Formula & Functional & Remark & Result \\
\hline
P3121 Se(10-10) on Immm Sr2PdO3(001) & r2SCAN+rVV10 with HSE06 band edges & - & valence offset (film less substrate) -0.41 eV; conduction offset (film less substrate) -0.87 eV \\
orthorhombic MoO3(100) deposited on trigonal Ac2O3(0001) & r2SCAN+rVV10 with HSE06 band edges & - & valence offset (film less substrate) -2.96 eV; conduction offset (film less substrate) -4.64 eV \\
rhombohedral CdCl2(0001) deposited on rhombohedral Al4C3(0001) & r2SCAN+rVV10 with HSE06 band edges & - & valence offset (film less substrate) -4.14 eV; conduction offset (film less substrate) -1.42 eV \\
cubic CdSe(110) deposited on tetragonal InGaAs2(100) [zincblende (110)] & r2SCAN+rVV10 with HSE06 band edges & not checked against measurements & valence offset (film less substrate) -0.95 eV; conduction offset (film less substrate) -0.12 eV \\
cubic ZnS(110) deposited on cubic SiGe(110) & r2SCAN+rVV10 with HSE06 band edges & not checked against measurements & valence offset (film less substrate) -2.05 eV; conduction offset (film less substrate) 0.34 eV \\
monoclinic Al2Ge2O7(100) deposited on orthorhombic SrCaSi(001) & r2SCAN+rVV10 with HSE06 band edges & - & valence offset (film less substrate) -5.27 eV; conduction offset (film less substrate) -0.45 eV \\
P-3m1 MgBr2(0001) on Cmcm InPO4(010) & r2SCAN+rVV10 with HSE06 band edges & - & valence offset (film less substrate) 1.65 eV; conduction offset (film less substrate) 2.59 eV \\
cubic C(100) deposited on tetragonal ZrO2(001) & r2SCAN+rVV10 with HSE06 band edges & - & valence offset (film less substrate) 3.77 eV; conduction offset (film less substrate) 3.38 eV \\
perovskite YScO3(110) deposited on orthorhombic AlInN2(010) [wurtzite (10-10)] & r2SCAN+rVV10 with HSE06 band edges & - & valence offset (film less substrate) -1.78 eV; conduction offset (film less substrate) 2.00 eV \\
hexagonal BeO(11-20) deposited on cubic RuSi(110) & r2SCAN+rVV10 with HSE06 band edges & - & valence offset (film less substrate) -4.92 eV; conduction offset (film less substrate) 3.98 eV \\
tetragonal K2HgO2(001) deposited on cubic RbH(100) & r2SCAN+rVV10 with HSE06 band edges & - & valence offset (film less substrate) -0.15 eV; conduction offset (film less substrate) -0.77 eV \\
F-43m InSb(110) on C2/c BiO2(11-1) & r2SCAN+rVV10 with HSE06 band edges & - & valence offset (film less substrate) 1.80 eV; conduction offset (film less substrate) -0.42 eV \\
tetragonal ZnSiAs2(100) deposited on orthorhombic CaZrO3(010) & r2SCAN+rVV10 with HSE06 band edges & - & valence offset (film less substrate) 3.26 eV; conduction offset (film less substrate) -0.68 eV \\
F-43m AlAs(110) on P-4m2 InGaP2(100) [zincblende (110)], fit 3 & r2SCAN+rVV10 with HSE06 band edges & this method missed its lab check & valence offset (film less substrate) -0.22 eV; conduction offset (film less substrate) -0.02 eV \\
cubic AlP(110) deposited on tetragonal CuGaS2(110), lattice match 4 & r2SCAN+rVV10 with dielectric-dependent hybrid r2SCAN band edges & this method missed its lab check & valence offset (film less substrate) -0.22 eV; conduction offset (film less substrate) 0.04 eV \\
wurtz-stannite Cu2MgSiS4(110) deposited on orthorhombic ZnSiN2(100) & r2SCAN+rVV10 with HSE06 band edges & - & valence offset (film less substrate) 1.45 eV; conduction offset (film less substrate) -0.32 eV \\
monoclinic YTaO4(001) deposited on palmierite-type Sr3V2O8(01-12) & r2SCAN+rVV10 with HSE06 band edges & - & valence offset (film less substrate) -0.25 eV; conduction offset (film less substrate) 0.15 eV \\
rhombohedral LaAlO3(11-20) deposited on cubic PbS(110) & r2SCAN+rVV10 with HSE06 band edges & - & valence offset (film less substrate) -2.49 eV \\
hexagonal InN(10-10) deposited on cubic C(100), lattice match 3 & HSE06 hybrid DFT & this method missed its lab check & valence offset (film less substrate) -0.42 eV; conduction offset (film less substrate) -5.03 eV \\
tetragonal CuGaTe2(110) deposited on tetragonal AgInSe2(110) & r2SCAN+rVV10 & not checked against measurements & valence offset (film less substrate) 0.81 eV; conduction offset (film less substrate) 1.08 eV \\
zinc-blende BeTe(110) deposited on tetragonal ZnSnAs2(110) & r2SCAN+rVV10 with HSE06 band edges & not checked against measurements & valence offset (film less substrate) -0.52 eV; conduction offset (film less substrate) 1.22 eV \\
Cmc21 Rb2S3(100) on Pnma BaCu2S2(100) & r2SCAN+rVV10 with HSE06 band edges & - & valence offset (film less substrate) -0.10 eV; conduction offset (film less substrate) 0.27 eV \\
tetragonal ZnSiAs2(101) deposited on hexagonal InGaO3(11-20) & r2SCAN+rVV10 with HSE06 band edges & - & valence offset (film less substrate) 2.52 eV; conduction offset (film less substrate) 0.92 eV \\
trigonal Ge2Sb2Te5(0001) deposited on trigonal MgAl2C2(0001) & r2SCAN+rVV10 with HSE06 band edges & - & valence offset (film less substrate) 0.16 eV; conduction offset (film less substrate) -2.04 eV \\
hexagonal Sr3GaN3(0001) deposited on rhombohedral Cs2O(0001) & r2SCAN+rVV10 with HSE06 band edges & - & valence offset (film less substrate) -1.02 eV; conduction offset (film less substrate) -1.87 eV \\
orthorhombic GeS(001) deposited on cubic Rb2Te(110) & r2SCAN+rVV10 with HSE06 band edges & - & valence offset (film less substrate) 0.02 eV; conduction offset (film less substrate) -0.81 eV \\
rhombohedral BaTiF6(10-10) deposited on orthorhombic Sr2Sn(100) & r2SCAN+rVV10 with HSE06 band edges & - & valence offset (film less substrate) -6.13 eV; conduction offset (film less substrate) -0.02 eV \\
hexagonal CdS(11-20) deposited on M'-GdTaO4(11-1) & r2SCAN+rVV10 with HSE06 band edges & 4f levels left out & valence offset (film less substrate) 1.85 eV; conduction offset (film less substrate) -1.56 eV \\
tetragonal Ba2ZnN2(101) deposited on tetragonal PbTiO3(100) & r2SCAN+rVV10 with HSE06 band edges & - & valence offset (film less substrate) 1.64 eV; conduction offset (film less substrate) -0.04 eV \\
tetragonal Sr2ZnN2(110) deposited on hexagonal CdSe(11-20) & r2SCAN+rVV10 with HSE06 band edges & - & valence offset (film less substrate) 0.21 eV; conduction offset (film less substrate) 0.37 eV \\
tetragonal SrO2(001) deposited on tetragonal Sr2TiO4(001) & r2SCAN+rVV10 with HSE06 band edges & - & valence offset (film less substrate) -0.75 eV; conduction offset (film less substrate) 0.42 eV \\
F-43m BP(111)B on F-43m SiC(111)A, fit 4 & r2SCAN+rVV10 with HSE06 band edges & not checked against measurements & valence offset (film less substrate) 1.26 eV; conduction offset (film less substrate) 0.98 eV \\